## non-crystalline InGaZnO4, Ga atom (neighbours O at 1.82, 1.84 and 1.87 Å; H at 1.59 Å; nearest metal In at 2.87 Å; 1.59 Å from the defect) at an O vacancy holding one H (charge -1; as H on metal; the missing O was bonded to 1 In, 2 Ga and 1 Zn; nearest metals Ga at 1.8 Å, Ga at 2.1 Å, In at 2.3 Å, Zn at 2.4 Å and In at 3.7 Å)
LAK ΔSCF on r2SCAN geometries results
remark: not checked against measurements; a learned potential made the glass; metals trap two of the electrons, and in HSE06 such forms are almost never as stable as charge +1; without the cell's charged background, about 0.2 eV higher per unit of positive charge
Ga 2p core-level binding energy shift relative to the Ga average in the defect-free film: -0.35 eV